DFT results

clean Ru(0001), reaction MoCl5 → MoCl4* + Cl* at a full inhibitor layer of bis(dimethylamino)dimethylsilane (bound by SiMe2(NMe2)2 → SiC6H17N2* + ½ H2; 1.9 per nm²), less one molecule per cell,, lateral cell area 1.57 nm², under 10 Pa of gas
functional: transition-state theory on r2SCAN+rVV10
remark: not checked against measurements; with estimated vibrations
Arrhenius Ea of the reaction from the adsorbed state at 400 °C: 0.17 eV
log₁₀ of the Arrhenius prefactor for the surface reaction starting from the adsorbed state, in s⁻¹, at 400 °C: 13.2
base-10 logarithm of the unimolecular rate constant from the adsorbed state in s⁻¹ at 400 °C: 11.9
log10(k_−1/s⁻¹) for the reverse step at 400 °C: 9.9
base-10 logarithm of the per-site forward rate in s⁻¹ at 400 °C, assuming no reverse reaction: 4.1